First-principles data

## hydroxylated α-cristobalite SiO2(101) (single silanols, 4.9 OH/nm²), band of the bend of OH bonded to Si (the higher in wavenumber of 2 such; one mode per cell) at the reacting site after the step O-SiMe3* + ZnEt2 → O-ZnEt* + SiMe3Et (earlier: SiMe3(NMe2) binds at O-H and loses NMe2 as HNMe2), cell area 1.6 nm²
GGA-PBEsol results
remark: not checked against measurements; the product may have lower forms
IR band intensity per simulation cell (electric field along the surface normal): 19 km/mol